First-principles data

Ga2Al2PBi3 (Amm2)
functional: optB86b-vdW
DOS within ~0.2 eV of E_F: 0.104 states/eV per atom

Cr1 O2 Sn1 (#194), -0.75% biaxial strain in the (11-20) plane
functional: PBEsol
remark: doubtful: the average over energy may be far from the value at the Fermi level itself, and can even change the other way
DOS within ~0.2 eV of E_F: 0.129 states/eV per atom
spin polarization around the Fermi energy: 21.86 %

Co2 Fe1 Ga1 (#225), +1.5% uniaxial strain along [111]
functional: LDA
DOS within ~0.2 eV of E_F: 0.360 states/eV per atom
⟨v_F⟩: 5.008 10⁵ m/s
spin polarization around the Fermi energy: 28.32 %
largest atomic spin magnetic moment: 2.666 Bohr magnetons

CuSc2ZrO (P4/mmm)
functional: MS2
DOS within ~0.2 eV of E_F: 0.525 states/eV per atom

Hf1 Ta2 W3 (#164), on the lattice of TiTa2W3
functional: r²SCAN
DOS within ~0.2 eV of E_F: 0.914 states/eV per atom
intraband plasma frequency ω_p (isotropic average): 6.416 eV
intraband plasma frequency ω_p (E ∥ ab): 6.638 eV
intraband plasma frequency ω_p (E ∥ c): 5.948 eV
orientation-averaged ρλ product: 7.158 10⁻¹⁶ Ω m²
in-plane ρλ product: 6.768 10⁻¹⁶ Ω m²

bcc K, +2% biaxial strain in the (001) plane, other dimensions held
functional: AM05
DOS within ~0.2 eV of E_F: 0.768 states/eV per atom
⟨v_F⟩: 8.216 10⁵ m/s
E_strained − E_unstrained: 1.125 meV/atom
⟨σ_∥⟩ (tension positive): 0.137 GPa

Cu1 In1 Mg1 Rh1 (#47)
functional: mBEEF
DOS within ~0.2 eV of E_F: 0.428 states/eV per atom
⟨v_F⟩: 6.135 10⁵ m/s

MoSi2-type Ti2Pd (I4/mmm), -1.5% biaxial strain in the (100) plane
functional: r²SCAN
DOS within ~0.2 eV of E_F: 0.575 states/eV per atom
⟨v_F⟩: 4.460 10⁵ m/s
E_strained − E_unstrained: 5.355 meV/atom
⟨σ_∥⟩ (tension positive): -3.655 GPa

Nb2 Pd1 Ti3 (#123)
functional: PBEsol
DOS within ~0.2 eV of E_F: 1.278 states/eV per atom
Voigt–Reuss–Hill shear modulus: 41.67 GPa
Hill-averaged Young's modulus: 114.7 GPa
C11: 193.9 GPa
C12: 146.6 GPa
C13: 123.0 GPa

Ag2Pd3Sn2 (R3m), on the lattice of Mg2Pd3Sn2
functional: LDA
DOS within ~0.2 eV of E_F: 0.308 states/eV per atom

V3Zn (P4/mmm), on the lattice of V3Al
functional: r2SCAN+SOC
DOS within ~0.2 eV of E_F: 0.895 states/eV per atom
⟨v_F⟩: 2.713 10⁵ m/s

Ni2 Sc3 Zn1 (#123), on the lattice of Sc3Pd2Zn
functional: HISS
DOS within ~0.2 eV of E_F: 0.432 states/eV per atom

Bi2 Mg1 Sn2 (#36), on the lattice of MgSn2Sb2
functional: vdW-DF3-opt2
DOS within ~0.2 eV of E_F: 0.350 states/eV per atom

Co3 Zn1 (#123)
functional: r2SCAN+SOC
DOS within ~0.2 eV of E_F: 0.516 states/eV per atom
largest atomic spin magnetic moment: 1.880 Bohr magnetons
highest atom-resolved orbital moment m_L in absolute value: 0.079 Bohr magnetons

Al3 Cu1 Ni1 Pt1 (#156)
functional: PBEsol
DOS within ~0.2 eV of E_F: 0.248 states/eV per atom
Voigt–Reuss–Hill shear modulus: 59.96 GPa
Hill-averaged Young's modulus: 160.7 GPa
C11: 279.5 GPa
C12: 124.7 GPa
C13: 98.83 GPa

Ag4SnBi (P4/mmm)
functional: PBEsol
DOS within ~0.2 eV of E_F: 0.368 states/eV per atom
C11: 68.02 GPa
C12: 106.8 GPa
C13: 83.18 GPa
C33: 95.64 GPa
C44: 25.74 GPa

MoAgCu2 (Pmm2)
functional: mBEEF
DOS within ~0.2 eV of E_F: 0.664 states/eV per atom
⟨v_F⟩: 3.124 10⁵ m/s

C1 Hf2 Sn1 (#160)
functional: LDA
DOS within ~0.2 eV of E_F: 0.356 states/eV per atom
⟨v_F⟩: 6.071 10⁵ m/s

L21 TiPd2In
functional: PBEsol
DOS within ~0.2 eV of E_F: 0.832 states/eV per atom
⟨v_F⟩: 2.965 10⁵ m/s
Voigt–Reuss–Hill shear modulus: 30.92 GPa
Hill-averaged Young's modulus: 87.27 GPa
C11: 173.6 GPa
C12: 158.3 GPa

Sb2B3P4As (R3m)
functional: HSE06
DOS within ~0.2 eV of E_F: 0.207 states/eV per atom

C1 N3 V4 (#35)
functional: r²SCAN
DOS within ~0.2 eV of E_F: 0.570 states/eV per atom

Ge2 Mo3 Si1 Ti3 (#189), +1% uniaxial strain along [0001]
functional: r²SCAN
DOS within ~0.2 eV of E_F: 0.799 states/eV per atom
E_strained − E_unstrained: 1.038 meV/atom
uniaxial tensile stress (negative in compression): 2.077 GPa

Hf2Zr3Rh (R-3m)
functional: LDA
DOS within ~0.2 eV of E_F: 1.161 states/eV per atom

FeRh2In (P4/mmm), -4.5% uniaxial strain along [100]
functional: PBEsol
DOS within ~0.2 eV of E_F: 0.694 states/eV per atom
⟨v_F⟩: 2.837 10⁵ m/s
spin polarization around the Fermi energy: -62.56 %
largest atomic spin magnetic moment: 3.212 Bohr magnetons
E_strained − E_unstrained: 4.210 meV/atom
uniaxial tensile stress (negative in compression): -3.422 GPa